DFT results

At the r²SCAN level, Pd at the bcc Mo Σ5 (210)[001] symmetric tilt GB (1 solute atom per 0.89 nm²) (remark: this method missed its lab check) shows a segregation energy from a substitutional site in bulk Mo (negative if bound) (most stable site) of -1.07 eV.